{"compound": "non-crystalline Si₀.₅₅Al₀.₄₅O₁.₇₈", "method": "HSE06", "remark": "a learned potential made the glass", "theoretical gap with tail states [eV]": 5.799}
{"compound": "non-crystalline Si₀.₇₁Al₀.₂₁Mg₀.₀₈O₁.₈₁", "method": "HSE06", "remark": "a learned potential made the glass", "theoretical gap with tail states [eV]": 5.862}
{"compound": "amorphous Si81La19 oxide", "method": "HSE06", "remark": "a learned potential made the glass", "theoretical gap with tail states [eV]": 5.842}
{"compound": "amorphous Si77Y18La5 oxide", "method": "HSE06", "remark": "a learned potential made the glass", "theoretical gap with tail states [eV]": 5.883}
{"compound": "non-crystalline silicon lanthanum oxynitride (La/(Si+La) = 0.21, N/(N+O) = 0.18)", "method": "HSE06", "remark": "a learned potential made the glass", "theoretical gap with tail states [eV]": 4.694}
{"compound": "non-crystalline silicon scandium oxynitride (Sc/(Si+Sc) = 0.16, N/(N+O) = 0.35)", "method": "r²SCAN", "remark": "a learned potential made the glass", "theoretical gap with tail states [eV]": 3.474}
{"compound": "non-crystalline aluminum silicon oxynitride (Si/(Al+Si) = 0.35, N/(N+O) = 0.24)", "method": "r²SCAN", "remark": "a learned potential made the glass", "theoretical gap with tail states [eV]": 3.401}
{"compound": "non-crystalline Si₀.₅₆Mg₀.₂₅Sc₀.₁₉O₁.₆₆", "method": "r²SCAN", "remark": "a learned potential made the glass", "theoretical gap with tail states [eV]": 4.550}
{"compound": "non-crystalline silicon lanthanum oxynitride (La/(Si+La) = 0.49, N/(N+O) = 0.09)", "method": "HSE06", "remark": "a learned potential made the glass", "theoretical gap with tail states [eV]": 5.087}
{"compound": "non-crystalline La–Hf–O (18.2 at.% La, 18.2 at.% Hf and 63.6 at.% O)", "method": "HSE06", "remark": "a learned potential made the glass", "theoretical gap with tail states [eV]": 5.33}
{"compound": "non-crystalline Si₀.₆₉Ta₀.₂₅Mg₀.₀₆O₂.₀₆", "method": "HSE06", "remark": "a learned potential made the glass", "theoretical gap with tail states [eV]": 5.149}
{"compound": "non-crystalline Si₀.₆₇La₀.₃₃O₁.₈₃", "method": "HSE06", "remark": "a learned potential made the glass", "theoretical gap with tail states [eV]": 5.768}
{"compound": "non-crystalline silicon aluminum yttrium oxynitride (Al/(Si+Al+Y) = 0.07, Y/(Si+Al+Y) = 0.07, N/(N+O) = 0.14)", "method": "HSE06", "remark": "a learned potential made the glass", "theoretical gap with tail states [eV]": 4.685}
{"compound": "non-crystalline Al₀.₇₁La₀.₂₄Si₀.₀₅O₁.₅₃", "method": "HSE06", "remark": "a learned potential made the glass", "theoretical gap with tail states [eV]": 5.267}
{"compound": "non-crystalline Si₀.₇Ta₀.₃O₂.₁₅", "method": "HSE06", "remark": "a learned potential made the glass", "theoretical gap with tail states [eV]": 5.295}